formula	space group	system	functional	result
Tl2SnF2Cl4	C2/m, monoclinic	+1% (001) biaxial strain	r²SCAN+rVV10	cell parameter a 9.102 Å; b lattice parameter 9.948 Å; c-axis length 6.627 Å; crystal density 5.355 g/cm^3; mean nearest-neighbour (NN) spacing 2.393 Å; minimum distance from Tl to its nearest neighbors 2.906 Å
B5P2Bi2Sb	R3m, rhombohedral	-	r2SCAN	cell parameter a 3.586 Å; c-axis length 44.12 Å; crystal density 6.646 g/cm^3; mean nearest-neighbour (NN) spacing 2.095 Å; minimum distance from Bi to its nearest neighbors 2.266 Å; longest Bi–X distance (X = first-shell neighbor) 2.392 Å
Sn5SiGe6	P3m1, trigonal	-3% (0001) biaxial strain	r2SCAN	cell parameter a 4.139 Å; c-axis length 21.23 Å; crystal density 5.576 g/cm^3; mean nearest-neighbour (NN) spacing 2.521 Å; minimum distance from Si to its nearest neighbors 2.496 Å; longest Si–X distance (X = first-shell neighbor) 2.604 Å
FePd2Ni5	I4/mmm, tetragonal	under 1.5 GPa pressure	PBEsol	cell parameter a 3.636 Å; c-axis length 13.96 Å; crystal density 10.11 g/cm^3; mean nearest-neighbour (NN) spacing 2.467 Å